Calculated properties

PBE0-D3(BJ)//ωB97X-D3(BJ) predicts that the gas-phase dissociative ionization e⁻ + AsMe2(OSiMe3) → AsMe2 + OSiMe3⁺ (rearranged) + 2 e⁻ (remark: not checked against measurements) has an Eth (thermochemical, 0 K) of 9.64 eV.

r2SCAN on HSE06 geometries predicts that Ni replacing Ti in rutile TiO2 (charge +1, spin 1/2, about C1 symmetry) (remark: this charge is never the stable one; the ground state is unsure) has a summed spin population Σρ(Ni) of 0.02 electrons, a summed spin population Σρ(O) of 1.05 electrons and a summed spin population Σρ(Ti) of -0.07 electrons.

DD-PBE0 on HSE06 geometries gives a pair made of Zn replacing Ga and Zn replacing Ga in wurtzite GaN (charge 0, spin 1, about Cs symmetry, nucleus: N with 3 Ga at 1.92 to 1.94 Å and 1 Zn at 2.02 Å, 3.21 Å from the atom with the most spin, mean of 2 alike) (remark: probably depends on the cell's size) a ¹⁴N Fermi contact hyperfine constant of 4.30 MHz, a ¹⁴N dipolar HFCC A_dip (A∥ = A_iso + 2A_dip) of 2.96 MHz and a Voronoi spin population of the atom of 0.144 electrons.

r2SCAN+rVV10//rev-vdW-DF2 predicts that the reaction C6H6* → CHCHCHCHCHCH* on Pt(111) (remark: the same calculation in rev-vdW-DF2 missed its lab check) has an activation energy from the adsorbed reactant of 1.98 eV and an ETS relative to the gas-phase reactant of -0.60 eV.

optB88-vdW//rev-vdW-DF2 predicts that chd adsorbed on Ru(0001) precovered with 2.9 CH2CHCH2 per nm² (1.02 nm² cell, chd: 1,3-cyclohexadiene) (remark: the same calculation in rev-vdW-DF2 missed its lab check on clean surfaces) has an adsorption energy ΔE_ads (exothermic negative) of -1.57 eV and a change in adsorption energy relative to the clean surface (positive = weaker binding) of 0.72 eV.

r2SCAN ΔSCF predicts that a pair made of C replacing As and a H interstitial in cubic AlAs (charge 0, atom: C with 1 H at 1.13 Å and 3 Al at 2.02 Å, part of the defect) (remark: such values missed their lab check; one k-point can split like atoms by about 0.3 eV) has a C 1s core-level binding energy shift relative to substitutional C on the As site in charge state -1 of 0.70 eV, an initial-state contribution to the C 1s core-level shift relative to substitutional C on the As site in charge state -1 of 0.47 eV and a core-hole screening contribution to the C 1s binding-energy shift with respect to substitutional C_As with charge -1 of 0.23 eV.

r2SCAN ΔSCF gives Cd on Ga's site next to S on P's site in zinc-blende GaP (F-43m) (charge 0, atom: S with 3 Ga at 2.39 Å and 1 Cd at 2.61 Å, part of the defect) (remark: such values missed their lab check, which had only other elements; one k-point can split like atoms by about 0.3 eV) a S 2p core-level binding energy shift relative to substitutional S on the P site in charge state +1 of -0.54 eV, an initial-state contribution to the S 2p core-level shift relative to substitutional S on the P site in charge state +1 of -0.62 eV and a core-hole screening contribution to the S 2p binding-energy shift with respect to substitutional S_P with charge +1 of 0.08 eV.

GGA-PBEsol gives the band of the O-H stretch of hydrogen-bonded OH bonded to Hf and Si (one mode per cell) at the reacting site before the step O-HfCl3* + tBuOH → O-HfCl2(OtBu)* + HCl (earlier: HfCl4 binds at O-H and loses Cl as HCl) on OH-terminated α-cristobalite SiO2(101) with 4.9 single Si-OH groups per nm² (1.6 nm² cell) a mean bond length ⟨r⟩ of the stretching bonds of 0.998 Å.

PBEsol on rescaled r2SCAN geometries predicts that N at a vacancy trap on the Ti sublattice of TiC (Fm-3m) (N next to 5 Ti, host C displaced off the lattice sites, including the vacancy's formation, N taken from NH3 with release of H2, removed Ti referred to the pure element) (remark: not checked against measurements) has a heat of solution without zero-point correction of 4.86 eV and an impurity solution energy after r2SCAN zero-point correction of 4.45 eV.

HSE06 on r2SCAN geometries predicts that an In atom (neighbours O at 2.08, 2.10, 2.18 and 2.35 Å; H at 1.78 Å; nearest metal Zn at 3.07 Å; 1.78 Å from the defect) at an O vacancy with one H 2.7 Å away (charge 0; as H on metal; the missing O was bonded to 2 In and 2 Zn; the metals nearest to the vacant site are In at 2.0 Å, Zn at 2.0 Å, In at 2.2 Å, Zn at 2.7 Å and Ga at 3.6 Å) in amorphous 5:1:6 indium-gallium-zinc oxide (remark: a learned potential made the glass; this form is never the stable one in HSE06) has a s-orbital spin population in the atom's PAW sphere of -0.003 electrons, a p spin population ρp inside the atom's PAW sphere of 0.006 electrons and a net spin of d character in the atom's projector augmented-wave sphere of 0.007 electrons.

rev-vdW-DF2 predicts that the band of the bend of NH bonded to two Si (the higher in wavenumber of 2 such; one mode per cell) at the reacting site after the step Ru(dmbd)(CO)3 → Ru(dmbd)(CO)2* + CO (dmbd = 2,3-dimethylbutadiene) on β-Si3N4(0001) functionalized with NH2 at 6.0/nm² and NH at 6.0/nm² (1.5 nm² cell) (remark: not checked against measurements; the product may have lower forms) has a surface-normal component of the infrared intensity per cell of 10 km/mol.

ωB97M-V//ωB97X-D3(BJ) gives the gas-phase ligand exchange Ta((CH3)3CN)(N(CH3)2)3 + AlH(CH3)2 → TaH((CH3)3CN)(N(CH3)2)2 + Al(N(CH3)2)(CH3)2 (remark: not checked against measurements) a ΔH_rxn at 298 K of -7.1 kJ mol⁻¹, a ΔG of reaction at 100 °C and 1 bar of -12.9 kJ mol⁻¹, a ΔG of reaction at 200 °C and 1 bar of -14.8 kJ mol⁻¹, a ΔG of reaction at 300 °C and 1 bar of -16.7 kJ mol⁻¹ and a ΔG of reaction at 400 °C and 1 bar of -18.7 kJ mol⁻¹.

detailed balance with unit sticking on rev-vdW-DF2 predicts that SiF2I2 on the Co/Si-terminated (110) surface of CoSi2 (remark: this method missed its lab check on binding energies) has a log10 of the desorption rate constant in s⁻¹ at 200 °C of 8.9, a log10 of the desorption rate constant in s⁻¹ at 300 °C of 10.2 and a log10 of the desorption rate constant in s⁻¹ at 400 °C of 11.1.

r2SCAN+rVV10 gives a T-phase (P42/nmc) ZrO2 (101) film with 6 layers of metal ions and vacuum on both sides (indexed on a 3.6 × 3.6 × 5.2 Å cell, bare, doped with 1 Ta for Zr and 1 N for O per 45 Å² cell, dopants in the second cation layer) (remark: not checked against measurements) a minimum Ta–N distance of 2.01 Å and an average bond vector change in regions remote from the dopants of 0.03 Å.

r2SCAN on HSE06 geometries predicts that a pair made of Si replacing In and an In-site vacancy in ZB InP (charge -1, spin 1/2, about C1 symmetry, nucleus: P with 4 In at 2.56 to 2.60 Å, 4.05 Å from the atom with the most spin) has a Voronoi spin population of the atom of 0.043 electrons.

HISS + one-dimensional multiphonon theory with HSE06 coupling gives a pair made of a C-on-Si antisite defect and a F interstitial in 4H-SiC (P6_3mc) (on the hexagonal site of Si, net spin 0 μB at charge +1 and 1 μB at charge 0) (remark: one charge is never the lowest (negative U); from an extrapolated curve; other routes probably dominate; such values missed their lab check badly, and real capture can be far faster) a direct multiphonon electron capture cross-section at 300 K, charge state +1 of 1.7e-15 cm².